DFT results

With DFT-r2SCAN, we obtain for Ta impurity at the Σ5 (210)[001] symmetric tilt grain boundary in face-centered cubic Cu (Γ = 1/0.86 atoms/nm²) (remark: this method missed its lab check) an impurity segregation energy from substitutional solution in bulk copper, energetically most favourable site (negative if bound) of -0.55 eV.